When MgZn2O3 (space group P-3m1) is calculated with r2SCAN meta-GGA, the formation energy from the elements is -2.05 eV per atom.

We ran DFT-LDA on orthorhombic MoTaN2 (space group Pmm2) (Pmm2 ordered phase, 33% dissimilar pairs) (remark: doubtful: it includes the strain energy of another functional's geometry) and found that its formation energy from the elements is -1.15 eV per atom.

We ran DFT (PBEsol) on tetragonal Mn2GeSe4 (space group I-42m) and found that its formation energy from the elements is -0.28 eV per atom.

We ran SCAN on rhombohedral SnIr (space group R-3m) (remark: doubtful: it includes the strain energy of another functional's geometry) and found that its formation energy from the elements is 0.18 eV per atom.

When monoclinic ordered CaHf0.5Zr0.5Sb2 (space group P2/m) is calculated with DFT (PBEsol), the formation energy from the elements is -0.79 eV per atom.

We ran HSE06 hybrid DFT on monoclinic Ag2CuRbSe2 (space group C2/m) and found that its formation energy from the elements is -0.56 eV per atom.

We ran rVV10 on orthorhombic In2NiIr2Ti3Mg (space group Amm2) (remark: doubtful: it includes the strain energy of another functional's geometry) and found that its formation energy from the elements is -0.40 eV per atom.

We ran DFT (PBEsol) on CaInF6 (space group Fm-3m) and found that its formation energy from the elements is -2.58 eV per atom.

When tetragonal ordered CdS0.4Se0.2Te0.4 (space group I4mm) is calculated with DFT (PBEsol), the formation energy from the elements is -0.36 eV per atom.

When monoclinic Bi3Sb2Se2 (space group C2/m) is calculated with DFT-LDA (remark: doubtful: it includes the strain energy of another functional's geometry), the formation energy from the elements is -0.08 eV per atom.

We ran r2SCAN meta-GGA on Mg4Ir4Ga2SiGe (space group I4mm) and found that its formation energy from the elements is -0.54 eV per atom.

We ran DFT (PBEsol) on monoclinic Ti2ZrGeO8 (space group Cm) and found that its formation energy from the elements is -2.86 eV per atom.

When trigonal Sn3As2Se6 (space group P-31m) is calculated with HSE06 hybrid DFT (remark: doubtful: it includes the strain energy of another functional's geometry), the formation energy from the elements is -0.15 eV per atom.

When Ta3Co7MoAl (space group P3m1) is calculated with r2SCAN meta-GGA (remark: doubtful), the formation energy from the elements is -0.11 eV per atom.

When Fe2Ni5Pd5 (space group Pmm2) (Pmm2 order with 67% unlike pairs) is calculated with PET-OMat-S (machine-learned potential), the formation energy from the elements is -0.04 eV per atom.

We ran HSE06 hybrid DFT on tetragonal ordered In0.2Al0.8P0.2Sb0.8 (space group I-4) and found that its formation energy from the elements is -0.33 eV per atom.